DFT results

Crystal; System; Theory; Remark; Isotropic ¹⁷⁷Hf hyperfine coupling a [MHz]; Axial ¹⁷⁷Hf hyperfine coupling b (A∥ = a + 2b) [MHz]
monoclinic hafnium oxide; Ta_Hf–La_Hf complex, charge +1, spin 1/2, about C1 symmetry, nucleus: Hf with 7 O at 2.00 to 2.42 Å, 2.09 Å from the atom with the most spin; DD-PBE0 on HSE06 geometries; the isotropic part lacks core polarization; -23.9; -1.01